Task: estimate the DFT-PBEsol result for Si-site Mo at the (131) twin boundary in the C54 phase of TiSi<sub>2</sub> (one solute atom per 0.73 nm², with a the shortest axis and c the longest) (remark: not checked against measurements; the solute relaxes over 1 Å off that site).
Answer: E<sub>seg</sub>,min (from a substitutional site in bulk TiSi<sub>2</sub>, negative if bound) -0.99 eV